DFT results

* Pt3In in C2/m, no. 12, neutral Pt vacancy defect (site 1 of 3), 32-atom cell, In-rich: PET-OMAD-S (machine-learned potential) E_f 0.54 eV
* Mg3Pd4Al in I4/mmm, no. 139, neutral Pd-on-Mg antisite (14-fold site), 32-atom cell: mBEEF density of states within about 0.4 eV of the Fermi energy 0.367 states/eV per atom
* Ba2Cd2As3 in C2/m, neutral As vacancy (8-fold site), 42-atom cell: PBEsol theoretical widest band gap in the vicinity of the Fermi level 0.255 eV, theoretical energy gap between occupied and unoccupied states 0.000 eV
* Ir7Co in Fm-3m, no. 225, substitutional Al on the Co site, 1 in 4: r2SCAN ΔE_sub -2.11 eV